HSE06 gives Hf-site C near the a-HfO2/a-SiO2 interface (layer: amorphous SiO2, distance from interface 2: 0.1 Å, bonded atoms: 7 O) (remark: one site in one model; shallow levels aren't counted; includes a wider rearrangement of the stack; its depth differs with its charge) a stable charge state at the VBM of amorphous HfO2 of 2 e and a thermodynamically stable charge state for E_F at the a-HfO2 CBM of -4 e.